Calculated properties

* Sc6Te2Se (space group C2/m), neutral Se interstitial, 27-atom cell, from the pure elements: HSE06 (remark: doubtful: it includes the strain energy of another functional's geometry) defect formation enthalpy ΔHf -1.3 eV
* ordered MgSe0.5Te0.5 (space group R3m, #160), neutral selenium vacancy (VSe), 52-atom cell, chemical potentials of the pure elements: HSE06 defect formation enthalpy ΔHf 4.5 eV
* AlCuSc2 (space group P4/mmm, #123), zirconium incorporated on the scandium sublattice (ZrSc), 12.5% Zr doping: TASK electronic DOS in a window of about ±0.4 eV centered on the Fermi energy 0.577 states/eV per atom
* MnMo2V6 (space group C2/m, #12): MACE-MPA-0 (machine-learned potential) softest optical mode frequency at q = 0 (negative if unstable) 145.3 cm^-1
* VWMoMn (space group F-43m), Sb substituting for V, 1 in 8: PBEsol+SOC (remark: doubtful: the result may owe much to the strain of another method's geometry) total spin magnetic moment of the cell 1.952 Bohr magnetons, highest spin moment of any atom 0.463 Bohr magnetons, largest orbital moment magnitude on any atom 0.014 Bohr magnetons
* CoLaGe2, film with its surfaces parallel to the (001) planes, approximately 8 Å thick, with Cu on the outermost Co sites: LDA vacuum work function 4.1 eV
* BiInHg2Sr (space group C2/m, #12): HSE06 calculated E_gap 0.0 eV
* ordered In0.75Al0.25P0.5Sb0.5 (space group Amm2, #38): PET-OMat-S+D3(BJ) (machine-learned potential) E_f -0.1 eV/atom
* ordered BaS0.25Se0.75 (space group R-3m, #166): SOGGA reciprocal of the direction-averaged inverse hole effective mass 0.499 m_e
* Ba2N2F (space group C2/c, #15): r²SCAN min. internuclear distance 1.283 angstrom
* SnSeTe, indium incorporated on the tin sublattice (InSn) in a sheet, substituted fraction x = 1/8: r²SCAN+rVV10 lattice parameter a 3.941 angstrom, thickness excluding van der Waals radii 10.13 angstrom, average bond length at the dopant site (6 nearest neighbors) 2.866 angstrom, per-atom area change ΔA/A0 -1.107 %
* Al3Y9SO2 (space group P-3m1, #164): r²SCAN density ρ 4.584 g/cc, avg. NN distance rNN 2.590 angstrom, lattice parameter a 6.859 angstrom, unit-cell parameter c 8.403 angstrom, mean nearest-neighbour (NN) distance of oxygen for a coordination number of 6 2.365 angstrom, mean nearest-neighbour (NN) distance of sulfur for a coordination number of 6 2.548 angstrom
* Hf2ZrTiSi8 (space group C222): r²SCAN lattice parameter a 8.531 angstrom, cell length b 8.828 angstrom, unit-cell parameter c 4.988 angstrom
* Zn7SeTe6 (space group R3m, #160), neutral tellurium vacancy (VTe) (site 1 of 6), 42-atom cell, chemical potentials of the pure elements: MS1 (remark: doubtful: it includes the strain energy of another functional's geometry) defect formation enthalpy ΔHf 3.2 eV
* Sn4ZnCo2 (space group R-3m, #166), neutral antisite zinc on the cobalt sublattice (ZnCo), 28 atoms/cell: PBEsol electronic DOS in a window of about ±0.4 eV centered on the Fermi energy 0.491 states/eV per atom
* Hf4C2AsSe (space group P-6m2): PET-OMAD-S (machine-learned potential) isotropic shear modulus μ (Hill approximation) 111.2 GPa, E_Hill 272.9 GPa, elastic constant C11 278.2 GPa, elastic constant C12 95.07 GPa, elastic constant C13 110.7 GPa, elastic constant C33 317.8 GPa
* Ca3ZnAl3Ge2 (space group P-62m): PBEsol calculated E_gap 0.0 eV
* NbWS4 (space group P-6m2, #187), neutral tungsten vacancy (VW), 24-atom cell, chemical potentials of the pure elements: LDA (remark: doubtful: it includes the strain energy of another functional's geometry) defect formation enthalpy ΔHf 6.5 eV
* CuPt2Co2(010) slab (space group Imm2, #44), slab thickness = 5.4 Å: r²SCAN avg. NN distance rNN 2.486 angstrom, vertical distance between the film's topmost and bottommost nuclei 3.839 angstrom, min. internuclear distance 2.444 angstrom
* anticotunnite Li2O: HSE06 lattice parameter a 5.044 angstrom, cell length b 3.086 angstrom, unit-cell parameter c 5.812 angstrom, density ρ 2.194 g/cc, avg. NN distance rNN 1.935 angstrom, min. internuclear distance 1.934 angstrom [measured: Li2O (CaF2 type, Fm-3m): density 2.013 g/cm³]
* In5PdY3 (space group P31m, #157): HSE06 electronic DOS in a window of about ±0.4 eV centered on the Fermi energy 0.262 states/eV per atom
* Fe5Ga2Si (space group I4/mmm), Hg substituting for Ga, 12.5% Hg: PBEsol electronic DOS in a window of about ±0.4 eV centered on the Fermi energy 0.906 states/eV per atom, spin polarization near EF 16.04 %, total spin magnetic moment of the cell 9.225 Bohr magnetons, highest spin moment of any atom 2.170 Bohr magnetons
* TiTaRu6 (space group P4/mmm), neutral C interstitial, 32-atom cell: HSE12 electronic DOS in a window of about ±0.4 eV centered on the Fermi energy 0.655 states/eV per atom
* Ga4PdSc5 (space group P4/mmm, #123): r²SCAN lattice parameter a 3.352 angstrom, unit-cell parameter c 16.49 angstrom, density ρ 5.469 g/cc, avg. NN distance rNN 2.883 angstrom, min. internuclear distance 2.854 angstrom